1. RbMnCoAs2 (I-4m2): r2SCAN magnetic polarization J 0.12 T, spin polarization of the density of states at the Fermi level 18 %